At the GGA-PBEsol level, the (11-20) surface of InGa2P3 in P3m1 (7.9 Å film) shows a surface energy per unit area of 0.73 J/m^2.

At the r²SCAN level, Co2NiSi6 (100) in I4/mmm, no. 139 (3.8 Å thick layer) shows a surface energy per unit area of 1.72 J/m^2.

At the r²SCAN level, the (001) surface of moganite (SiO2) in C2/c (3.4 Å film) shows a surface energy per unit area of 0.99 J/m^2. Measurements on SiO2 (amorphous) find a mean surface energy of 0.259 J/m² (296 K, surface enthalpy, dried precipitated silica gel, heat of solution calorimetry).

According to LDA, the (001) surface of MnP-type CrP in Pnma (11.8 Å film) (remark: doubtful: it includes the strain energy of another functional's geometry) has a surface energy per unit area of 2.92 J/m^2.

At the GGA-PBE level, the (001) surface of IrCoGeSi in P21 (9.6 Å film) shows a surface energy per unit area of 1.39 J/m^2.

At the GGA-PBEsol level, the (110) surface of Ru2CoNi in Pmmm (6.3 Å film) shows a surface energy per unit area of 2.45 J/m^2.

According to RPBE, Hg2Mg3S4Se (11-20) in R3m, no. 160 (6.2 Å thick layer) has a surface energy per unit area of 0.37 J/m^2.

At the r²SCAN level, MoCrC2 (10-10) in P-3m1, no. 164 (4.9 Å thick layer) (remark: doubtful: it includes the strain energy of another functional's geometry) shows a surface energy per unit area of 2.36 J/m^2.